First-principles data

LAK run on Mg2Pd5Ag3Au2 (Cm) finished: calculated Eg = 0.00 eV
evGW0@r²SCAN run on Mo3S5Se (R3, no. 146), on the lattice of Sn3S5Se finished: calculated Eg = 1.02 eV
M06 run on Rb2K2AgAuP2 (Pm, no. 6) finished: calculated Eg = 2.40 eV
BEEF-vdW run on Fe2Rh5Si (Pbam, no. 55) finished: calculated Eg = 0.00 eV
mTASK run on lead tellurite (PbTeO3) (P21/c, no. 14) finished: calculated Eg = 4.37 eV
HSE06 run on β-Y2NCl3 (C2/m, no. 12), -1.2% uniaxial strain along [010] finished: calculated Eg = 3.11 eV
sX-LDA run on Ca2CO4 (Pnma, no. 62) finished: calculated Eg = 5.10 eV
r2SCAN run on SrAs2Se3S (P1, no. 1), P1 order with 36% unlike pairs finished: calculated Eg = 1.32 eV
LDA run on Zr2Si (I4/mcm), +1.2% uniaxial strain along [110] finished: calculated Eg = 0.00 eV [measured: unstrained Zr2Si (tetragonal, I4/mcm): band gap = 0 eV (metallic, no gap)]
HSE06 run on TaPt2Cu (P4/mmm) finished: calculated Eg = 0.00 eV
PBEsol run on CsRbSnI6 (P4/nmm, no. 129) finished: calculated Eg = 0.00 eV
r2SCAN run on Cd2SnS2Te (P-3m1), on the lattice of Pb2SnS2Te (remark: doubtful: the gap is so narrow that the bands may be crossed or inverted) finished: calculated Eg = 0.03 eV
HSE06 run on Rb2CdZnF6 (Fm-3m, no. 225) finished: calculated Eg = 5.56 eV
HSEsol run on HfZr2GeS8 (C222, no. 21) finished: calculated Eg = 1.14 eV
PBEsol+DMFT run on Ga2PtNiN (P4/mmm, no. 123), at 10 GPa finished: calculated Eg = 0.00 eV
LDA run on AgF2H (R-3m) finished: calculated Eg = 1.10 eV
PBEsol run on FeRhCu (P4/nmm, no. 129) finished: calculated Eg = 0.00 eV
r2SCAN run on Pd6BiAs (R-3m, no. 166) finished: calculated Eg = 0.00 eV
HSE06 run on Y2InGa2N5 (I4mm, no. 107) finished: calculated Eg = 1.38 eV
HSEsol run on Ge4H6Cl10Si4 (P-1) finished: calculated Eg = 4.88 eV
HSE06 run on MgSnP2O8 (C2/m, no. 12), +1% biaxial strain in the (010) plane finished: calculated Eg = 4.90 eV
HSE06 run on LaPdPtGe2 (F222), I-4m2 order finished: calculated Eg = 0.00 eV
DD-r²SCANH run on C3H12AlN (R3m, no. 160), +1.2% biaxial strain in the (11-20) plane finished: calculated Eg = 8.95 eV
HSE12 run on OsNi6Cu (P4/mmm) finished: calculated Eg = 0.00 eV
LDA run on Ta4V6SnSi (P-3m1) finished: calculated Eg = 0.00 eV
HSE06+D3 run on tantalum pentafluoride (TaF5) (P4/n, no. 85) finished: calculated Eg = 7.51 eV
r²SCAN+SOC run on Ba2Pt2Pd2P3 (I-4m2), on the lattice of Ca2Pt2Pd2P3 finished: calculated Eg = 0.00 eV
PBEsol run on V3Cu (Pm-3m, no. 221), on the lattice of V3Au finished: calculated Eg = 0.00 eV
PBEsol+SOC run on MnAl (Pm-3m), +1.5% uniaxial strain along [111] finished: calculated Eg = 0.00 eV
r2SCAN run on FeNi2S4 (C2/m, no. 12), on the lattice of FeV2S4 (remark: doubtful) finished: calculated Eg = 0.00 eV
PBEsol+DMFT run on BaScRhO6 (P312, no. 149) finished: calculated Eg = 0.00 eV
r2SCAN run on W2MnPtNi2 (P4mm, no. 99), -0.8% biaxial strain in the (100) plane finished: calculated Eg = 0.00 eV